Calculated properties

Crystal & Case & Functional & Remark & Result \\
\hline
gas-phase addition pathway from WO2Cl2 + H2 to WH(O)(OH)Cl2 & - & r2SCAN-D4//ωB97X-D3(BJ) & not checked against measurements & activation enthalpy at 298 K (from separated reactants, singlet path) 144.0 kJ/mol \\
gas-phase reaction Ir(MeCp)(cod) → IrH(cod) + cyclo[C(CH2)CHCHCHCH] & cod: 1,5-cyclooctadiene & ωB97M(2)//PBE0-D3(BJ) & the same calculation in ωB97M-V missed its lab check on main-group barriers; the saddle lies below the separated products & activation enthalpy at 298 K (one step) 324.9 kJ/mol \\
the gas-phase reaction GeEt4 + HF → GeEt3F + C2H6 & - & r2SCAN-D4//PBE0-D3(BJ) & not checked against measurements; the barrier from the reactants' complex may be much higher & activation enthalpy at 298 K (one step, from separated reactants) 121.0 kJ/mol \\
the gas-phase reaction TaMe5 + HF → TaMe4F + CH4 & - & r2SCAN-D4//PBE0-D3(BJ) & not checked against measurements; the reactants first form a complex; the barrier from the reactants' complex may be much higher & activation enthalpy at 298 K (one step, from separated reactants) -19.8 kJ/mol \\
gas-phase reaction MoO2HBr → MoO2 + HBr & - & PBE0-D3(BJ) & not checked against measurements; the saddle lies below the separated products; the products need a change of spin & activation enthalpy at 298 K (one step) 255.8 kJ/mol; activation entropy at 298 K and 1 bar (one step) 19 J/(mol K) \\
gas-phase reaction Si(CH3)3(OC(CH3)(CHC(CH3)(O))) → Si(CH2)(CH3)(OC(CH3)(CHC(CH3)(O))) + CH4 & - & r2SCAN-D4//PBE0-D3(BJ) & the same calculation in ωB97M-V missed its lab check on main-group barriers & activation enthalpy at 298 K (one step) 284.9 kJ/mol \\
gas-phase reaction Zn(iPr)2 → ZnH(iPr) + propene & - & ωB97M-V//PBE0-D3(BJ) & not checked against measurements & activation enthalpy at 298 K (one step) 185.7 kJ/mol; Gibbs energy of activation at 298 K and 1 bar (one step) 186 kJ/mol; Gibbs energy of activation at 500 K and 1 bar (one step) 186 kJ/mol; Gibbs energy of activation at 700 K and 1 bar (one step) 187 kJ/mol \\
exchange reaction TaCl5(g) + Si2H6(g) → TaHCl4(g) + SiH3SiH2Cl(g) & - & PBE0-D3(BJ)//ωB97X-D3(BJ) & not checked against measurements & activation enthalpy at 298 K (from separated reactants, singlet path) 67.0 kJ/mol \\
the gas-phase reaction Al(CH3CH(CH3)O)Cl2 → AlHCl2 + CH3C(CH3)O & - & rev-vdW-DF2//PBE0-D3(BJ) & the same calculation in ωB97M-V missed its lab check on main-group barriers; the saddle lies below the separated products & activation enthalpy at 298 K (one step) 102.5 kJ/mol \\
gas-phase reaction Nb(OtBu)5 + NH3 → Nb(NH2)(OtBu)4 + tBuOH & - & ωB97M-V//PBE0-D3(BJ) & not checked against measurements; the saddle lies below the separated products; the barrier from the reactants' complex may be much higher & activation enthalpy at 298 K (one step, from separated reactants) 16.6 kJ/mol; Gibbs energy of activation at 298 K and 1 bar (one step, from separated reactants) 68 kJ/mol; Gibbs energy of activation at 500 K and 1 bar (one step, from separated reactants) 103 kJ/mol; Gibbs energy of activation at 700 K and 1 bar (one step, from separated reactants) 138 kJ/mol \\
gas-phase reaction Al(CH3CH(CH2)CH3)2(CH2CHCH2) → Al(CH3CH(CH2)CH3)(CH2CHCH2)(CH3) + CH3CHCH2 & - & r2SCAN+rVV10//PBE0-D3(BJ) & the same calculation in ωB97M-V missed its lab check on main-group barriers; a bond opens before this saddle, over an unknown barrier & activation enthalpy at 298 K (one step) 137.5 kJ/mol \\
the gas-phase reaction BH2(OMe) → BH3 + HCHO & - & r2SCAN-D4//ωB97M-V & not checked against measurements; the saddle lies below the separated products & activation enthalpy at 298 K (one step) 229.7 kJ/mol \\
exchange reaction SiH2I2(g) + AlH3(g) → SiH3I(g) + AlH2I(g) & - & CCSD(T)//ωB97X-D3(BJ) & not checked against measurements; its basis overbinds saddles with such heavy atoms, so the barrier is probably too low & activation enthalpy at 298 K (from separated reactants, singlet path) 1.1 kJ/mol \\
the gas-phase reaction SnF4 + NH3 → SnF3(NH2) + HF & - & PBE0-D3(BJ) & not checked against measurements; the saddle lies below the separated products; the reactants first form a complex; the barrier from the reactants' complex may be much higher & activation enthalpy at 298 K (one step, from separated reactants) -13.0 kJ/mol; activation entropy at 298 K and 1 bar (one step, from separated reactants) -139 J/(mol K) \\
gas-phase reaction MoCl5 + Si(NH2)4 → Mo(NH2)Cl4 + SiCl(NH2)3 & second reactant: a molecular model of an amino group; surface modeled: silicon nitride & PW6B95-D3(BJ)//ωB97X-D3(BJ) & not checked against measurements; a lower saddle may exist & activation enthalpy at 298 K (from separated reactants, doublet path) -7.4 kJ/mol \\
gas-phase reaction Mo(iPrCp)2H2 + NH3 → Mo(iPrCp)2H(NH2) + H2 & - & r2SCAN-D4//PBE0-D3(BJ) & not checked against measurements; the barrier from the reactants' complex may be much higher & activation enthalpy at 298 K (one step, from separated reactants) 239.0 kJ/mol \\
gas-phase reaction W(OMe)6 + H2O → W(OH)(OMe)5 + MeOH & - & ωB97M-V//PBE0-D3(BJ) & not checked against measurements; the barrier from the reactants' complex may be much higher & activation enthalpy at 298 K (one step, from separated reactants) 55.2 kJ/mol; Gibbs energy of activation at 298 K and 1 bar (one step, from separated reactants) 112 kJ/mol; Gibbs energy of activation at 500 K and 1 bar (one step, from separated reactants) 147 kJ/mol; Gibbs energy of activation at 700 K and 1 bar (one step, from separated reactants) 182 kJ/mol \\
gas-phase reaction SiCl3(O2CH) → SiHCl3 + CO2 & - & ωB97M-V//PBE0-D3(BJ) & not checked against measurements & activation enthalpy at 298 K (one step) 239.2 kJ/mol; Gibbs energy of activation at 298 K and 1 bar (one step) 241 kJ/mol; Gibbs energy of activation at 500 K and 1 bar (one step) 243 kJ/mol; Gibbs energy of activation at 700 K and 1 bar (one step) 244 kJ/mol \\
the gas-phase reaction AsEt3 + HF → AsEt2F + C2H6 & - & r2SCAN-D4//PBE0-D3(BJ) & not checked against measurements; the barrier from the reactants' complex may be much higher & activation enthalpy at 298 K (one step, from separated reactants) 176.0 kJ/mol \\
gas-phase reaction P(OMe)3 + NH3 → P(NH2)(OMe)2 + MeOH & - & r2SCAN-D4//PBE0-D3(BJ) & not checked against measurements; the barrier from the reactants' complex may be much higher & activation enthalpy at 298 K (one step, from separated reactants) 176.1 kJ/mol \\
gas-phase abstraction Ru(EtCp)(dmpd) + CH3 → Ru(cyclo[C(CH2CH2)CHCHCHCH])(dmpd) + CH4 & dmpd: 2,4-dimethylpentadienyl & r2SCAN-D4//ωB97X-D3(BJ) & the same calculation in ωB97M-V missed its lab check on activation energies & activation enthalpy at 298 K (from separated reactants, doublet path) 39.4 kJ/mol \\
gas-phase reaction ScCp3 + HF → ScCp2F + CpH & - & r2SCAN-D4//PBE0-D3(BJ) & not checked against measurements; the reactants first form a complex; the barrier from the reactants' complex may be much higher & activation enthalpy at 298 K (one step, from separated reactants) -70.7 kJ/mol \\
gas-phase reaction PI3 + NH3 → PI2(NH2) + HI & - & r2SCAN-D4//PBE0-D3(BJ) & not checked against measurements; the barrier from the reactants' complex may be much higher & activation enthalpy at 298 K (one step, from separated reactants) 23.1 kJ/mol \\
gas-phase reaction S(OEt)2 → S(OH)(OEt) + C2H4 & - & PBE0-D3(BJ)//ωB97M-V & not checked against measurements & activation enthalpy at 298 K (one step) 227.2 kJ/mol \\